DD-r²SCANH with spin-orbit coupling gives SrLaBr5 (Cc) an offset of the lowest direct gap above the band gap computed with DD-r²SCANH of 0.17 eV.
DD-r²SCANH with spin-orbit coupling predicts that MgGa₂Ge₂O₈ (P3̄, #147) has an offset of the lowest direct gap above the band gap computed with DD-r²SCANH of 0.17 eV.
DD-r²SCANH with spin-orbit coupling gives Cs2GeSbAs (C2/m) an offset of the lowest direct gap above the band gap computed with DD-r²SCANH of 0.24 eV.
DD-r²SCANH gives K₃V(O₂)₄ (potassium tetraperoxovanadate) (I4̄2m, #121) an offset of the lowest direct gap above the band gap computed with DD-r²SCANH of 0.18 eV.
DD-r²SCANH with spin-orbit coupling predicts that PbAl2S4 (I422) has an offset of the lowest direct gap above the band gap computed with DD-r²SCANH of 0.18 eV.
DD-r²SCANH predicts that Al2O3 (Pna21) has an offset of the lowest direct gap above the band gap computed with DD-r²SCANH of 0.00 eV.
DD-r²SCANH with spin-orbit coupling gives Tl₂ZnF₄ (I4/mmm, #139) an offset of the lowest direct gap above the band gap computed with DD-r²SCANH of 0.02 eV.
DD-r²SCANH with spin-orbit coupling predicts that Sr₃ZnTa₂O₉ (strontium zinc tantalate) (P3̄m1, #164) has an offset of the lowest direct gap above the band gap computed with DD-r²SCANH of 0.31 eV.
DD-r²SCANH with spin-orbit coupling gives RbGaO2 (Pna21) an offset of the lowest direct gap above the band gap computed with DD-r²SCANH of 0.00 eV.
DD-r²SCANH with spin-orbit coupling predicts that elpasolite Cs2NaBiF6 (Fm-3m) has an offset of the lowest direct gap above the band gap computed with DD-r²SCANH of 0.38 eV.
DD-r²SCANH with spin-orbit coupling predicts that LaCeTaO₆ (P321, #150) has an offset of the lowest direct gap above the band gap computed with DD-r²SCANH of 0.04 eV.
DD-r²SCANH gives LiBeB₂N₃ (Cm, #8) an offset of the lowest direct gap above the band gap computed with DD-r²SCANH of 0.40 eV.
DD-r²SCANH with spin-orbit coupling gives BaBrO₂(ClO₂) (Cm, #8) an offset of the lowest direct gap above the band gap computed with DD-r²SCANH of 0.03 eV.
DD-r²SCANH with spin-orbit coupling gives LiTlC4O4 (I-4) an offset of the lowest direct gap above the band gap computed with DD-r²SCANH of 0.00 eV.
DD-r²SCANH with spin-orbit coupling predicts that RbPH₂ (P2₁/m, #11) has an offset of the lowest direct gap above the band gap computed with DD-r²SCANH of 0.00 eV.
DD-r²SCANH with spin-orbit coupling predicts that cubic perovskite cesium magnesium fluoride has an offset of the lowest direct gap above the band gap computed with DD-r²SCANH of 0.06 eV.
DD-r²SCANH with spin-orbit coupling predicts that Ba₂CeZrO₆ (C2/m, #12) has an offset of the lowest direct gap above the band gap computed with DD-r²SCANH of 0.02 eV.
DD-r²SCANH with spin-orbit coupling gives CoTaO₄ (P2/c, #13) an offset of the lowest direct gap above the band gap computed with DD-r²SCANH of 0.10 eV.
DD-r²SCANH with spin-orbit coupling gives ZnTiWO6 (R3) an offset of the lowest direct gap above the band gap computed with DD-r²SCANH of 0.07 eV.
DD-r²SCANH with spin-orbit coupling gives NaSbBr₂F₂ (P1̄, #2) an offset of the lowest direct gap above the band gap computed with DD-r²SCANH of 0.06 eV.
DD-r²SCANH with spin-orbit coupling predicts that AcI₃ (actinium iodide) (Cmcm, #63) has an offset of the lowest direct gap above the band gap computed with DD-r²SCANH of 0.39 eV.
DD-r²SCANH with spin-orbit coupling predicts that LiBi(CO₃)₂ (R3̄, #148) has an offset of the lowest direct gap above the band gap computed with DD-r²SCANH of 0.11 eV.
DD-r²SCANH with spin-orbit coupling predicts that Tl3(BH4)Cl2 (P3m1) has an offset of the lowest direct gap above the band gap computed with DD-r²SCANH of 0.02 eV.
DD-r²SCANH with spin-orbit coupling gives zircon-type lutetium arsenate an offset of the lowest direct gap above the band gap computed with DD-r²SCANH of 0.00 eV.